Simulation summary

At the LDA level, Co2Cu2Ni [C2/m] shows a magnetic moment per atom of 0.73 Bohr magnetons per atom.

At the vdW-DF level, a (10-11) slab of Al4Co2Rh [R-3m] (10.4-Å-thick slab) shows a magnetic moment per atom of 0.09 Bohr magnetons per atom.

According to PBEsol, CoTi2 [I4/mmm] (remark: doubtful: it relaxed to a cell whose proportions differ from the given one's by over 8%) has a magnetic moment per atom of 0.07 Bohr magnetons per atom.

At the PBEsol level, a (11-20) slab of AgCo3 [P-6m2] (5.2-Å-thick slab) shows a magnetic moment per atom of 1.31 Bohr magnetons per atom.

According to r2SCAN, a (001) slab of NbPt3Ti2 [Imma] (11.8-Å-thick slab) has a magnetic moment per atom of 0.17 Bohr magnetons per atom.

At the PBEsol level, a (010) film of FeCo5 (about 10 Å thick, with Ni for the outermost Co) shows a magnetic moment per atom of 1.47 Bohr magnetons per atom.

According to HSEsol, a (10-10) slab of Fe3RuY2 [P63/mmc] (13.1-Å-thick slab) has a magnetic moment per atom of 1.26 Bohr magnetons per atom.

According to LDA, a (10-11) slab of Co5Ge3 [P63/mcm] (3.7-Å-thick slab) has a magnetic moment per atom of 0.69 Bohr magnetons per atom.

At the LDA level, O6RuSrTe [P312] shows a magnetic moment per atom of 0.22 Bohr magnetons per atom.

According to PBEsol, CrCuO3SSr2 [P4/nmm] has a magnetic moment per atom of 0.38 Bohr magnetons per atom.

At the HSEsol level, CoCu2O2Se2Sr2 [I4/mmm] shows a magnetic moment per atom of 0.33 Bohr magnetons per atom.

According to HSE06, the (001) surface of Ba2CuP2O8 [C2/m] (13.2 Å film) (remark: not the ground state) has a magnetic moment per atom of 0.08 Bohr magnetons per atom.

At the PBEsol level, TiAu2Al [P4/mmm] shows a magnetic moment per atom of 0.20 Bohr magnetons per atom.

At the PBEsol level, a (110) slab of Co2Ni2Pt (around 7 Å in thickness, indices relative to the ordered structure's axes) shows a magnetic moment per atom of 1.02 Bohr magnetons per atom.

According to HSEsol, Fe4MgMn2N2Zn [I4/mmm] has a magnetic moment per atom of 1.71 Bohr magnetons per atom.

According to vdW-DF2, a (100) slab of Ni5O8 [C2/m] (4.5-Å-thick slab) (remark: not the ground state) has a magnetic moment per atom of 0.30 Bohr magnetons per atom.